Computed values

Cu6Sn5 in C2/c, (11-1) surface / r2SCAN / surface energy σ 0.92 J/m^2
Sn3Sr2BaO9 in C2 / HSE06 / calculated E_g^dir 3.31 eV / calculated band gap in the presence of spin-orbit coupling 3.25 eV / theoretical density 6.67 g/cc / energy relative to competing phases 11 meV atom⁻¹
Pb4Sn11MoTe16 in I4/mmm, (012) surface / r2SCAN+rVV10 / surface energy σ 0.38 J/m^2
MgGa2SiN4 in I-42m / an optimally tuned hybrid (PBE-based, with a spin-orbit correction) / calculated E_g,dir − E_g,fund (OT hybrid functional) 0.18 eV